LDA gives NiMo in P4/mmm a theoretical band gap Eg of 0.00 eV.
LDA predicts that SnGeSe4 in P2/m, monoclinic (-1.5% biaxial strain in the (100) plane) has an atomic volume of 22.9 Å³/atom.
LDA predicts that ScZrRu3Ni3 in P-4m2 (at 2.5 GPa) has a theoretical band gap Eg of 0.00 eV.
PBE gives a two-dimensional crystal of GeSb2Se2Te2 a theoretical Eg (direct) of 0.337 eV.
PBE predicts that Li2TaNbO6 in R3 (R3 order with 23% unlike pairs) (remark: doubtful: it includes the strain energy of another functional's geometry) has an E − E(R3 order, 100% unlike pairs) of 145.6 meV atom⁻¹.
SCC-DFTB (tight binding) predicts that Ag (silver) in R-3m, rhombohedral (-3% uniaxial strain along [1-100]) has a D(E) averaged from about 0.2 eV below to about 0.2 eV above EF of 0.344 states/eV per atom, a Fermi velocity averaged over the Fermi surface of 11.22 10⁵ m/s, an E_strained − E_unstrained of 2.236 meV atom⁻¹ and a uniaxial stress σ (positive in tension) of -0.911 GPa.
PBE gives TiPd2Ag in Fm-3m, cubic a D(E) averaged from about 0.2 eV below to about 0.2 eV above EF of 0.991 states/eV per atom and a Fermi velocity averaged over the Fermi surface of 3.469 10⁵ m/s.
MS2 predicts that a two-dimensional crystal of HfSnS2Se2 (+1% uniaxial strain in its plane, at right angles to a shortest lattice vector) (remark: doubtful) has a VBM depth below vacuum of 6.26 eV.
PET-MAD-S 1.6 (machine-learned potential) gives B2 AgLa (+2% biaxial strain in the (001) plane, other dimensions held) (remark: without LO-TO splitting) an ω_max(Γ) of 81 cm⁻¹.
PBEsol predicts that CdCl2 in P42/mnm has a ΔE (vs. Pnnm phase) of 2.98 meV atom⁻¹.
PBEsol gives SnGe in Imm2, orthorhombic a D(E) averaged from about 0.2 eV below to about 0.2 eV above EF of 0.109 states/eV per atom.
PBE+D3(BJ) predicts that Zn3Bi2S2Cl8 in C2/m (-1.5% biaxial strain in the (001) plane) has a distance from bismuth to the furthest atom in its first coordination sphere of 3.064 Å and a strain component in the direction normal to (001) of 1.362 %.
MACE-MPA-0 (machine-learned potential) predicts that Zr3Si3N8 in P-6, hexagonal has an incompressibility of 101 GPa.
r2SCAN gives PbSn4S5 in I4/mmm, tetragonal (on the lattice of PbSn4Se5) a theoretical band gap Eg of 0.28 eV.
PW91 gives Li3Ge in Fm-3m a Fermi velocity averaged over the Fermi surface of 7.565 10⁵ m/s.
r2SCAN predicts that Cu2Se (copper(I) selenide) in Pn-3m, cubic (at 4.5 GPa) has a theoretical Eg (direct) of 1.819 eV. Measurements on Cu2Se (fluorite, Fm-3m) at ambient pressure find a band gap of 1.2 eV (300 K, direct, uncertain).
PBEsol gives Ba2SnTiO6 in P4mm, tetragonal (+3% shear strain between [001] and [100]) an E_strained − E_unstrained of 3.754 meV atom⁻¹ and a τ of 2.991 GPa.
PBE predicts that BC2P in P222_1, orthorhombic (-2.4% uniaxial strain along [100]) has an atomic volume of 8.2 Å³/atom.
PBE predicts that Ta7WC6Si2 in Cm, monoclinic (+1.6% uniaxial strain along [001]) has a unit-cell edge length a of 9.779 Å, a cell length b of 4.428 Å, a c of 10.52 Å, a ρ_calc of 12.78 g/cm³, a mean NN distance of 2.161 Å and a minimum first-shell coordination distance d_min of Si of 2.158 Å.
AM05 gives La2YAl3O9 in Cmmm, orthorhombic a reciprocal of the direction-averaged inverse hole effective mass of 0.856 m₀.
Stillinger-Weber (force field) gives Zn4HgTe5 in Imm2, orthorhombic a VRH shear modulus G of 18.96 GPa, a Hill-averaged Young's modulus of 50.54 GPa, a Poisson's ratio (Voigt–Reuss–Hill average) of 0.333, a longitudinal wave speed cL in a polycrystal of 3.489 km s⁻¹, a polycrystalline transverse sound velocity of 1.746 km s⁻¹ and a θD from the mean sound velocity of 189.0 K.
PBE gives TaNbSe3 in P2_1/m, monoclinic (at 2 GPa) a distance from selenium to the furthest atom in its first coordination sphere of 2.947 Å and a relative volume change of -2.656 %.
HSE06@PBE gives CdZn2O3 in Imm2, orthorhombic (+1.5% biaxial strain in the (001) plane, other dimensions held) a theoretical band gap Eg of 1.70 eV.
PBE+U predicts that MnBiBO4 in Cmce, orthorhombic has an atomic volume of 14.8 Å³/atom.